crystal, case, theory, remark, core-level Ga 2p binding-energy shift (relative to its element's mean in the defect-free film) [eV]
underdense amorphous InGaZnO4 of density 5.53 g/cm³, "Ga atom (with a share of the trapped electrons; neighbours O at 1.84, 1.92 and 1.92 Å; nearest metal Zn at 2.51 Å; 1.67 Å from the defect) at an O vacancy (charge 0; the missing O was bonded to 1 In, 2 Ga and 1 Zn; nearest metals Ga at 1.7 Å, Zn at 1.8 Å, In at 2.4 Å, Ga at 2.5 Å and Ga at 3.4 Å)", LAK ΔSCF on r2SCAN geometries, not checked against measurements; a learned potential made the glass, -0.72